{"formula": "cubic calcium polonide (CaPo)", "sg": "Fm-3m", "case": "carriers: holes", "xc": "PBEsol, with HSE06's band energies", "hole mobility μ_h along the most favorable axis, calculated with full matrix elements [cm²/(V s)]": 140, "p-type weighted mobility [cm²/(V s)]": 47, "momentum scattering time of holes [fs]": 29, "magnitude of the Seebeck coefficient at a hole concentration of 10¹⁸ cm⁻³ in that model [μV/K]": 370, "relative contribution of acoustic modes to the resistivity of holes, to the nearest 5% [%]": 5, "m*_DOS,h (HSE06 bands) [m_0]": 0.49}